According to r²SCAN, a (116)-oriented surface of FePd7 (space group #139) has a work function φ of 4.91 eV.
According to r²SCAN, a (111)-oriented surface of HfPd (space group #63) has a work function φ of 4.09 eV.
At the r²SCAN level, the (102) surface of LiSc2GaO (space group P4/mmm) shows a work function φ of 3.19 eV.
According to r2SCAN+rVV10, a (11-20)-oriented surface of BaPd3Cu2 (space group #191) has a work function φ of 3.75 eV.
At the r²SCAN level, a (0001)-oriented surface of MnCo2Al4 (space group #166) shows a work function φ of 4.10 eV.
According to r2SCAN+rVV10, the (100) surface of SrCuGa (space group P213) has a work function φ of 3.09 eV.
At the r2SCAN+rVV10 level, a (10-12)-oriented surface of AlZr3N2 (space group #194) shows a work function φ of 3.34 eV.
According to r²SCAN, a (010)-oriented surface of Hf2TaC3 (space group #62) has a work function φ of 3.45 eV.
According to r²SCAN, a (100)-oriented surface of La2SbO2 (space group #139) has a work function φ of 2.20 eV.
According to r²SCAN, a (0001)-oriented surface of Mg3Ag2 (space group #166) has a work function φ of 3.50 eV.
At the r²SCAN level, a (131)-oriented surface of LaCu4Ag (space group #65) shows a work function φ of 3.55 eV.
According to r²SCAN, a (20-21)-oriented surface of NiAs-type PtSn has a work function φ of 4.57 eV.
At the r²SCAN level, the (001) surface of CoOs (space group Pmma) shows a work function φ of 4.90 eV.
According to r²SCAN, a (001)-oriented surface of ScPd5Sn (space group #123) has a work function φ of 4.68 eV.
According to r²SCAN, a (112)-oriented surface of Fe3Ni3Pt2 (space group #47) has a work function φ of 5.00 eV.
At the r²SCAN level, the (10-12) surface of SrGa2 (space group P6/mmm) shows a work function φ of 3.12 eV.
At the r2SCAN+rVV10 level, a (041)-oriented surface of Ca2Au2Bi (space group #65) shows a work function φ of 3.38 eV.
At the r²SCAN level, a (017)-oriented surface of Sr3Zn4Ge4 (space group #71) shows a work function φ of 3.59 eV.
At the r²SCAN level, the (10-12) surface of TlSc3N2 (space group P63/mmc) shows a work function φ of 3.14 eV.
At the r²SCAN level, a (31-1)-oriented surface of CoTi2S4 (space group #12) shows a work function φ of 4.94 eV.
At the r²SCAN level, a (100)-oriented surface of B1 lanthanum arsenide shows a work function φ of 3.79 eV.
According to r²SCAN, a (001)-oriented surface of rhodium diantimonide (RhSb2) (space group #14) has a work function φ of 4.63 eV.
At the r²SCAN level, the (110) surface of CeNi2Sn2 (space group P4/nmm) shows a work function φ of 3.88 eV.
At the r²SCAN level, a (112)-oriented surface of La3Pt4Zn7 (space group #12) shows a work function φ of 3.47 eV.
According to r²SCAN, a (221)-oriented surface of Ti8C3N2 (space group #12) has a work function φ of 3.72 eV.
According to r²SCAN, a (011)-oriented surface of Zr3IrN (space group #63) has a work function φ of 3.60 eV.
At the r²SCAN level, a (110)-oriented surface of MoSi2-type HfPd2 shows a work function φ of 4.18 eV.
According to r²SCAN, a (01-3)-oriented surface of Ti7Ta8SnC16 (space group #2) has a work function φ of 3.65 eV.
According to r²SCAN, a (012)-oriented surface of Ta2NiAs (space group #11) (NSP calculation) has a work function φ of 4.32 eV.
According to r²SCAN, a (015)-oriented surface of Zr3Cu4Si4 (space group #71) has a work function φ of 4.20 eV.
At the r²SCAN level, a (011)-oriented surface of Nd3Ir (space group #62) shows a work function φ of 2.72 eV.
According to r²SCAN, a (110)-oriented surface of Ni7Pt (space group #225) has a work function φ of 4.58 eV.